{"formula": "monoclinic CaY2Co", "sg": "C2/m", "xc": "DFT-r2SCAN", "n(Y 4d) per atom summed over filled states": 2.2, "yttrium 4d band centre (filled states only, Fermi level at zero) [eV]": -1.41, "n(Co 3d) per atom summed over filled states": 7.9, "cobalt 3d band centre (filled states only, Fermi level at zero) [eV]": -1.88}
{"formula": "triclinic PaSe4Br6", "sg": "P-1", "xc": "r2SCAN+rVV10", "n(Pa 6d) per atom summed over filled states": 2.6, "n(Pa 5f) per atom summed over filled states": 1.6, "barycentre of the filled part of the Pa 5f band referenced to the valence band edge Ev [eV]": -2.73, "n(Se 4p) per atom summed over filled states": 3.9, "n(Br 4p) per atom summed over filled states": 5.2, "barycentre of the filled part of the Br 4p band referenced to the valence band edge Ev [eV]": -3.09}
{"formula": "orthorhombic La5CoSn2", "sg": "Pbam", "xc": "DFT-r2SCAN", "n(Sn 5s) per atom summed over filled states": 1.4, "tin 5s band centre (filled states only, Fermi level at zero) [eV]": -6.88, "n(Sn 5p) per atom summed over filled states": 3.0, "tin 5p band centre (filled states only, Fermi level at zero) [eV]": -1.50}
{"formula": "AuZn", "sg": "P2/m", "xc": "DFT-r2SCAN", "n(Au 5d) per atom summed over filled states": 9.8, "gold 5d band centre (filled states only, Fermi level at zero) [eV]": -5.15, "n(Zn 3d) per atom summed over filled states": 10, "zinc 3d band centre (filled states only, Fermi level at zero) [eV]": -7.94}
{"formula": "orthorhombic Sc5Rh6Sn", "sg": "Immm", "xc": "DFT-r2SCAN", "n(Sc 3d) per atom summed over filled states": 1.8, "scandium 3d band centre (filled states only, Fermi level at zero) [eV]": -2.87, "n(Rh 4d) per atom summed over filled states": 8.4, "rhodium 4d band centre (filled states only, Fermi level at zero) [eV]": -3.03, "n(Sn 5s) per atom summed over filled states": 1.3, "tin 5s band centre (filled states only, Fermi level at zero) [eV]": -8.82}
{"formula": "tetragonal MgHg2CdTe4", "sg": "I-42m", "xc": "r2SCAN+rVV10", "n(Hg 5d) per atom summed over filled states": 10, "barycentre of the filled part of the Hg 5d band referenced to the valence band edge Ev [eV]": -6.67, "n(Cd 4d) per atom summed over filled states": 10, "barycentre of the filled part of the Cd 4d band referenced to the valence band edge Ev [eV]": -8.36, "n(Te 5s) per atom summed over filled states": 1.9, "barycentre of the filled part of the Te 5s band referenced to the valence band edge Ev [eV]": -10.93}
{"formula": "monoclinic SrCaSn", "sg": "P21/m", "xc": "DFT-r2SCAN", "n(Sn 5s) per atom summed over filled states": 1.7, "barycentre of the filled part of the Sn 5s band referenced to the valence band edge Ev [eV]": -6.53, "n(Sn 5p) per atom summed over filled states": 4.5, "barycentre of the filled part of the Sn 5p band referenced to the valence band edge Ev [eV]": -1.05}
{"formula": "KBC3F5", "sg": "P21/c", "xc": "DFT-r2SCAN", "n(F 2p) per atom summed over filled states": 5.4, "barycentre of the filled part of the F 2p band referenced to the valence band edge Ev [eV]": -5.01}
{"formula": "rhombohedral GaAlBi2", "sg": "R3m", "xc": "r2SCAN+rVV10", "n(Bi 6p) per atom summed over filled states": 3.4, "bismuth 6p band centre (filled states only, Fermi level at zero) [eV]": -2.81}
{"formula": "orthorhombic HfV3B4", "sg": "Pmm2", "xc": "DFT-r2SCAN", "n(Hf 5d) per atom summed over filled states": 3.1, "hafnium 5d band centre (filled states only, Fermi level at zero) [eV]": -2.75, "n(V 3d) per atom summed over filled states": 3.9, "vanadium 3d band centre (filled states only, Fermi level at zero) [eV]": -2.07, "n(B 2p) per atom summed over filled states": 2.6, "boron 2p band centre (filled states only, Fermi level at zero) [eV]": -4.13}
{"formula": "rhombohedral RbLaPo2", "sg": "R-3m", "xc": "r2SCAN+rVV10", "n(Rb 4p) per atom summed over filled states": 6.0, "barycentre of the filled part of the Rb 4p band referenced to the valence band edge Ev [eV]": -10.97, "n(La 5d) per atom summed over filled states": 1.8, "barycentre of the filled part of the La 5d band referenced to the valence band edge Ev [eV]": -1.70, "n(La 4f) per atom summed over filled states": 0.2, "barycentre of the filled part of the La 4f band referenced to the valence band edge Ev [eV]": -0.71}
{"formula": "orthorhombic ZnCoPu2O8", "sg": "Cmmm", "xc": "r2SCAN+U", "n(Zn 3d) per atom summed over filled states": 9.9, "barycentre of the filled part of the Zn 3d band referenced to the valence band edge Ev [eV]": -5.12, "n(Co 3d) per atom summed over filled states": 7.1, "barycentre of the filled part of the Co 3d band referenced to the valence band edge Ev [eV]": -2.88, "n(Pu 6d) per atom summed over filled states": 1.5, "barycentre of the filled part of the Pu 6d band referenced to the valence band edge Ev [eV]": -4.05}
{"formula": "rhombohedral SrHfSb2", "sg": "R-3m", "xc": "r2SCAN+rVV10", "n(Hf 5d) per atom summed over filled states": 2.8, "n(Sb 5s) per atom summed over filled states": 1.6, "antimony 5s band centre (filled states only, Fermi level at zero) [eV]": -9.27, "n(Sb 5p) per atom summed over filled states": 4.2, "antimony 5p band centre (filled states only, Fermi level at zero) [eV]": -2.42}
{"formula": "monoclinic LiPbAcTe3", "sg": "P21/m", "xc": "r2SCAN+rVV10", "n(Pb 6s) per atom summed over filled states": 1.9, "barycentre of the filled part of the Pb 6s band referenced to the valence band edge Ev [eV]": -7.24, "n(Pb 6p) per atom summed over filled states": 1.7, "n(Ac 6d) per atom summed over filled states": 1.9, "n(Ac 5f) per atom summed over filled states": 0.5, "barycentre of the filled part of the Ac 5f band referenced to the valence band edge Ev [eV]": -2.69}
{"formula": "Cs2Sr2NpO6", "sg": "C2/m", "xc": "r2SCAN+U", "n(Cs 5p) per atom summed over filled states": 5.9, "barycentre of the filled part of the Cs 5p band referenced to the valence band edge Ev [eV]": -7.72, "n(Np 6d) per atom summed over filled states": 1.7, "barycentre of the filled part of the Np 6d band referenced to the valence band edge Ev [eV]": -2.55, "n(Np 5f) per atom summed over filled states": 3.5, "barycentre of the filled part of the Np 5f band referenced to the valence band edge Ev [eV]": -1.03}
{"formula": "hexagonal Ti6NiSb2", "sg": "P-62m", "xc": "DFT-r2SCAN", "n(Sb 5p) per atom summed over filled states": 3.8, "antimony 5p band centre (filled states only, Fermi level at zero) [eV]": -3.90}
{"formula": "hexagonal Rh2Ta9S6", "sg": "P-62m", "xc": "DFT-r2SCAN", "n(Rh 4d) per atom summed over filled states": 8.1, "rhodium 4d band centre (filled states only, Fermi level at zero) [eV]": -3.92, "n(Ta 5d) per atom summed over filled states": 4.0, "tantalum 5d band centre (filled states only, Fermi level at zero) [eV]": -3.12, "n(S 3p) per atom summed over filled states": 4.4, "sulfur 3p band centre (filled states only, Fermi level at zero) [eV]": -5.38}
{"formula": "La3Y2Ir2", "sg": "C2/m", "xc": "DFT-r2SCAN", "n(Ir 5d) per atom summed over filled states": 8.0, "iridium 5d band centre (filled states only, Fermi level at zero) [eV]": -2.72}
{"formula": "tetragonal AgMo2SbO8", "sg": "I-4", "xc": "DFT-r2SCAN", "n(Ag 4d) per atom summed over filled states": 9.9, "barycentre of the filled part of the Ag 4d band referenced to the valence band edge Ev [eV]": -0.86, "n(Mo 4d) per atom summed over filled states": 3.4, "barycentre of the filled part of the Mo 4d band referenced to the valence band edge Ev [eV]": -4.90, "n(Sb 5s) per atom summed over filled states": 1.8, "barycentre of the filled part of the Sb 5s band referenced to the valence band edge Ev [eV]": -6.49}
{"formula": "tetragonal Pd5PbSi", "sg": "P4/mmm", "xc": "DFT-r2SCAN", "n(Pd 4d) per atom summed over filled states": 9.3, "palladium 4d band centre (filled states only, Fermi level at zero) [eV]": -3.10, "n(Pb 6s) per atom summed over filled states": 1.6, "lead 6s band centre (filled states only, Fermi level at zero) [eV]": -8.96, "n(Pb 6p) per atom summed over filled states": 2.4, "lead 6p band centre (filled states only, Fermi level at zero) [eV]": -3.97}
{"formula": "triclinic C19H14FeNO3Re", "sg": "P-1", "xc": "r2SCAN+rVV10", "n(Fe 3d) per atom summed over filled states": 6.7, "barycentre of the filled part of the Fe 3d band referenced to the valence band edge Ev [eV]": -0.60, "n(C 2p) per atom summed over filled states": 2.7, "barycentre of the filled part of the C 2p band referenced to the valence band edge Ev [eV]": -5.69, "n(O 2p) per atom summed over filled states": 4.5, "barycentre of the filled part of the O 2p band referenced to the valence band edge Ev [eV]": -6.84}
{"formula": "tetragonal Sr4GeP", "sg": "P4/mmm", "xc": "DFT-r2SCAN", "n(Ge 4s) per atom summed over filled states": 1.7, "germanium 4s band centre (filled states only, Fermi level at zero) [eV]": -7.88, "n(Ge 4p) per atom summed over filled states": 4.4, "germanium 4p band centre (filled states only, Fermi level at zero) [eV]": -1.55, "n(P 3p) per atom summed over filled states": 4.9, "phosphorus 3p band centre (filled states only, Fermi level at zero) [eV]": -2.83}
{"formula": "orthorhombic Ba2Au3As", "sg": "Fmmm", "xc": "DFT-r2SCAN", "n(As 4p) per atom summed over filled states": 4.4, "arsenic 4p band centre (filled states only, Fermi level at zero) [eV]": -2.64}
{"formula": "La2Pt3AlGe4", "sg": "P-4m2", "xc": "DFT-r2SCAN", "n(Al 3p) per atom summed over filled states": 2.0, "aluminum 3p band centre (filled states only, Fermi level at zero) [eV]": -4.46, "n(Ge 4s) per atom summed over filled states": 1.4, "germanium 4s band centre (filled states only, Fermi level at zero) [eV]": -9.16, "n(Ge 4p) per atom summed over filled states": 2.8, "germanium 4p band centre (filled states only, Fermi level at zero) [eV]": -3.74}